1. 4H-silicon carbide, B$_{Si}$-F$_{i}$ associate, 4H, q = 0, Cs symmetry: PBEsol at r²SCAN's lattice (remark: the structure may be metastable in r2SCAN) bond length F-C (at the defect) 1.480 Å, bond length B-F (at the defect) 1.534 Å